Simulation summary

[HSE06] wurtzite SZn, tellurium replacing sulfur, Te doping level: 5.56%: calculated widest gap near the Fermi level = 3.046 eV, calculated gap between filled and empty levels = 3.046 eV; vs observed: undoped SZn (2H, P63mc): band gap = 3.91 eV (2 K, gap at Gamma)
[HSE06] Br₃InMn (Pnma, orthorhombic): calculated widest gap near the Fermi level = 2.738 eV, calculated gap between filled and empty levels = 2.738 eV, largest spin moment on one atom = 4.649 μB
[vdW-DF3-opt2] KO₄S (P1̄, triclinic): calculated widest gap near the Fermi level = 3.881 eV, calculated gap between filled and empty levels = 3.881 eV
[HSE06] CrMg₂S₈Y₃ (R3̄m, rhombohedral), arsenic replacing sulfur (next to 1 Mg and 3 Y), on 1 of 16 sublattice sites (remark: doubtful: the moment doesn't fit the electron count, so bands are partly filled on this k-mesh): calculated widest gap near the Fermi level = 0.903 eV, calculated gap between filled and empty levels = 0.000 eV, net spin moment of the cell = 6 μB, largest spin moment on one atom = 3.072 μB
[HSE06] GeNa₂PbSe₄ (Cm, monoclinic), neutral vacant sodium site, 32-site supercell (remark: doubtful: a missing or small moment may come from starting with too little spin, or none): calculated widest gap near the Fermi level = 2.270 eV, calculated gap between filled and empty levels = 0.000 eV
[HSE06] InAsS3, Ti substituting for As in a sheet, 1 in 4 (remark: doubtful): calculated widest gap near the Fermi level = 1.695 eV
[HSE06] Cl₄Cs₂I₂Te (I4/mmm, tetragonal), neutral vacant tellurium site, 36-site supercell: calculated widest gap near the Fermi level = 1.554 eV, calculated gap between filled and empty levels = 1.554 eV, net spin moment of the cell = 4 μB, largest spin moment on one atom = 0.783 μB
[HSE06] Al₂As₃Ga₃Sb₂ (Cm, monoclinic), tellurium replacing arsenic (next to 1 Al and 3 Ga), on 1 of 9 sublattice sites: calculated widest gap near the Fermi level = 1.353 eV, calculated gap between filled and empty levels = 0.000 eV
[HSE06+D3] H₂ILa (P3̄m1, trigonal), yttrium replacing lanthanum, Y doping level: 12.5%: calculated widest gap near the Fermi level = 2.875 eV, calculated gap between filled and empty levels = 2.875 eV
[HSE06] Al₂AsBP₂ (P3m1, trigonal): calculated widest gap near the Fermi level = 1.976 eV, calculated gap between filled and empty levels = 1.976 eV
[HSE06] Lu₃O₆Sc (R3̄, rhombohedral), cadmium replacing scandium (site 1 of 2), on 1 of 4 sublattice sites: calculated widest gap near the Fermi level = 4.656 eV, calculated gap between filled and empty levels = 0.413 eV, net spin moment of the cell = 1 μB, largest spin moment on one atom = 0.120 μB
[DD-r²SCANH] ilmenite-type O₃SiZn (R3̄, rhombohedral), tin replacing silicon, Sn doping level: 7.14%: calculated widest gap near the Fermi level = 7.092 eV, calculated gap between filled and empty levels = 7.092 eV
[PBE0] NaO₂Y (C2/c, monoclinic), neutral vacant oxygen site (6-fold site), 32-site supercell: calculated widest gap near the Fermi level = 3.380 eV, calculated gap between filled and empty levels = 2.670 eV
[HSE06] F₆LiRbSi (P312, trigonal): calculated widest gap near the Fermi level = 9.239 eV, calculated gap between filled and empty levels = 9.239 eV
[r2SCAN] Mg₂S₇SeZn₆ (Pm, monoclinic), phosphorus replacing sulfur (site 1 of 7), on 1 of 14 sublattice sites (remark: doubtful): calculated widest gap near the Fermi level = 1.931 eV
[HISS] HgP₂ (Pna2₁, orthorhombic): calculated widest gap near the Fermi level = 2.267 eV, calculated gap between filled and empty levels = 2.267 eV